First-principles data

When F on O's site in BaSc2Si3O10 [P21/m] (site 4f at 0.15 0.61 0.49, in the growth that favours it most) is calculated with r2SCAN with HSE06 band edges (remark: further charges may be stable), the defect formation energy of the +1 charge state for E_F at the valence band edge is -3.24 eV, the defect formation energy of the 0 charge state for E_F at the valence band edge is 2.50 eV and the defect formation energy of the -1 charge state for E_F at the valence band edge is 6.89 eV.